Crystal & Symmetry & Functional & Result \\
\hline
La$_3$NiAl$_2$O$_9$ & P$\bar{3}$m1 & r²SCAN+U & Ni local moment 1.19 μ_B \\
GdRuO$_4$ & C2/c & r2SCAN meta-GGA & shear elastic modulus 75.8 GPa; Young's modulus of elasticity 197 GPa; Poisson ratio 0.30; D$_{calc}$ 7.27 g cm⁻³; bulk modulus of elasticity 160 GPa; A$_U$ 0.22 \\
Nd$_5$As$_2$O$_{10}$Cl & C2/m & r2SCAN meta-GGA & elastic constant C$_{11}$ 225 GPa; elastic constant C$_{12}$ 85.6 GPa; elastic constant C$_{13}$ 72.2 GPa; elastic constant C$_{22}$ 189 GPa; elastic constant C$_{23}$ 43.0 GPa; elastic constant C$_{33}$ 137 GPa \\
InIr3Te5 & P2/m & r2SCAN meta-GGA & indium 5s density of states at the Fermi energy per eV per indium atom 0.008; indium 5p density of states at the Fermi energy per eV per indium atom 0.13; iridium 5d density of states at the Fermi energy per eV per iridium atom 0.27; tellurium 5s density of states at the Fermi energy per eV per tellurium atom 0.034; tellurium 5p density of states at the Fermi energy per eV per tellurium atom 0.16 \\